We ran DFT-PBEsol on the band of the C-H stretch of CH3 bonded to N (the 5th highest in wavenumber of 5 such; one mode per cell) at the reacting site after the step Hf(NMe2)4 → Hf(NMe2)3* + NMe2* on bare Ru(0001) (1.0 nm² cell) (remark: the product may have lower forms) and found that its average length of the stretching bonds is 1.130 Å.
We ran HSE06 (relaxed in HSE06) + transition-state theory with r2SCAN prefactors on V_O in low-density a-InGaZnO$_4$ (5.53 g/cm³) (168-atom sample no. 3) (remark: a learned potential made the glass; not checked against measurements; corrected for the glass's own relaxation) and found that its log₁₀ D$_q$ (cm² s⁻¹), q = +2, at 100 °C is -18.8, its log₁₀ D$_q$ (cm² s⁻¹), q = +2, at 200 °C is -15.3, its log₁₀ D$_q$ (cm² s⁻¹), q = +2, at 300 °C is -12.9 and its log₁₀ D$_q$ (cm² s⁻¹), q = +2, at 400 °C is -11.3.
When the reaction Al(dmap)I* → Al(dmap)* + I* on Al-terminated θ-CuAl2(001) (dmap: 1-dimethylamino-2-propoxide) is calculated with harmonic transition-state theory on r2SCAN+rVV10//rev-vdW-DF2 (remark: the same calculation in rev-vdW-DF2 missed its lab check on barriers), the log10 of the rate constant of the forward reaction in s⁻¹ at 200 °C is 8.4, the log10 of the rate constant of the forward reaction in s⁻¹ at 300 °C is 9.1 and the log10 of the rate constant of the forward reaction in s⁻¹ at 400 °C is 9.6.
We ran HSE06 on r2SCAN geometries on the CTB on (111) in GaSb (F$\bar{4}$3m) (a rotation twin, under 2% compressive biaxial strain in the plane, repeated every 36 Å) (remark: not checked against measurements) and found that its computed bandgap of the fault-free crystal is 0.901 eV.
When adsorbed NH$_3$ on the Al/Ir-terminated (110) surface of IrAl (1.02 nm² cell) is calculated with optB88-vdW//rev-vdW-DF2 (remark: not checked against measurements; lies above a mixture of thinner and denser layers in rev-vdW-DF2), the average E$_{ads}$ at 6.8 adsorbates/nm², negative for exothermic adsorption is -0.36 eV.
We ran ωB97X-D3(BJ) on the gas-phase oxidative addition IrCp(CO) + Si2H6 → Ir(SiH3)2Cp(CO) and found that its Si–Si distance of the broken bond in the product is 3.05 Å, its Si–Si Mayer bond order in the product (cleaved bond) is 0.13, its r_Ir–Si (new bond, product geometry) is 2.35 Å and its Ir Hirshfeld charge (product) is 0.04 e.
When cyclo[CH(CH3)CH2CH2CH2CH2] adsorbed on Ir(111) is calculated with detailed balance with unit sticking on rev-vdW-DF2 (remark: this method missed its lab check on binding energies), the log10 of the desorption rate constant in s⁻¹ at 200 °C is 8.3, the log10 of the desorption rate constant in s⁻¹ at 300 °C is 9.8 and the log10 of the desorption rate constant in s⁻¹ at 400 °C is 10.8.
We ran PW6B95-D3(BJ)//ωB97X-D3(BJ) on the gas-phase ligand exchange Ni(CH2CHCH2)Cp + AlCl3 → Ni(CH2CHCH2)Cl + AlCpCl2 (remark: not checked against measurements) and found that its enthalpy change from reactants to products at 298 K is 88.5 kJ/mol.
We ran harmonic transition-state theory on RPBE//rev-vdW-DF2 on CH$_3$O(a) → CH$_3$(a) + O(a) on the Al-terminated (110) face of Al$_3$Ta (remark: a structure isn't fully relaxed) and found that its log10 of the rate constant of the forward reaction in s⁻¹ at 200 °C is -1.3, its log10 of the rate constant of the forward reaction in s⁻¹ at 300 °C is 1.4, its log10 of the rate constant of the forward reaction in s⁻¹ at 400 °C is 3.3 and its log10 of the reverse rate constant in s⁻¹ at 300 °C, per site at unit coverages is -6.2.
When an In atom (bonded to 4 O at 2.05 to 2.07 Å) in amorphous In-Ga-Zn oxide (In:Ga:Zn = 2:3:1) (defect-free, quenched sample 2) is calculated with DFT (r2SCAN) (remark: such values missed their lab check, which had only other elements; a learned potential made the glass), the ¹¹⁵In quadrupolar coupling constant C_Q is -191 MHz and the asymmetry η$_Q$ of the quadrupole coupling tensor is 0.70.
When the aqueous half-reaction [CrF4(H2O)2]⁻ + e⁻ ⇌ [CrF4(H2O)]²⁻ + H2O is calculated with r2SCAN-D4/SMD//B3LYP-D4 with 12 explicit outer waters (remark: the method's mean absolute error on like measurements is 0.30 V), the standard potential E° vs. SHE is -1.47 V.
We ran RPBE//rev-vdW-DF2 on bond scission in SiHBr* yielding SiH* + Br* on Si-terminated TiSi(210) (axes chosen so that b < c < a) and found that its activation energy from the adsorbed reactant is 0.18 eV.